CsEr5S8 (C2/m)
functional: r2SCAN+rVV10
hole mass (along b): 0.94 m_e
hole mass (normal to the bc plane): 1.0 m_e
hole mass (along c): 3.3 m_e